Computed values

Au₅Cu₅La₂ (Pmmm) by DFT-r2SCAN -> computed band gap 0.0 eV